First-principles data

In experiments on CdS (P63mc), the shear modulus is 15 GPa and the Young's modulus is 42 GPa. With PW91, we obtain for zinc-blende cadmium sulphide in F-43m a G_H of 17.05 GPa, a Young's modulus E in the Hill approximation of 46.40 GPa, a single-crystal elastic constant C11 of 68.50 GPa, a single-crystal elastic constant C12 of 49.15 GPa and a single-crystal elastic constant C44 of 24.91 GPa.
Calculations on Ag2GaAlTe4 in I-4 with PET-OMat-S (machine-learned potential) yield a G_H of 16.19 GPa, a Young's modulus E in the Hill approximation of 42.95 GPa, a single-crystal elastic constant C11 of 56.19 GPa, a single-crystal elastic constant C12 of 35.41 GPa, a single-crystal elastic constant C13 of 34.08 GPa and a single-crystal elastic constant C33 of 51.49 GPa.
Calculations on ordered Si0.5Ge0.5 in Pmna with DFT-PBE yield a G_H of 54.67 GPa and a Young's modulus E in the Hill approximation of 131.9 GPa.
With MACE-MPA-0 (machine-learned potential), we obtain for ordered Sn0.125Si0.875C in P3m1 a G_H of 138.7 GPa, a Young's modulus E in the Hill approximation of 339.1 GPa, a single-crystal elastic constant C11 of 410.6 GPa, a single-crystal elastic constant C12 of 121.5 GPa, a single-crystal elastic constant C13 of 72.98 GPa and a single-crystal elastic constant C33 of 476.6 GPa.